First-principles data

Formula  Space group  Case  Functional  Remark  Summed spin population Σρ(Al) [electrons]  Summed spin population Σρ(C) [electrons]  Summed spin population Σρ(H) [electrons]  Summed spin population Σρ(O) [electrons]
alpha-Al$_2$O$_3$  R$\bar{3}$c  $\mathrm{C_{Al}}$-$\mathrm{H_{i}}$ complex, spin-1/2 center with charge -1 and roughly C1 symmetry  PBEsol on HSE06 geometries  this charge is never the stable one  0.03  0.66  0.03  0.28